Simulation summary

formula & symmetry & method & heat of formation [eV atom⁻¹] \\
\hline
IrSn & Cmcm & r²SCAN & -0.27 \\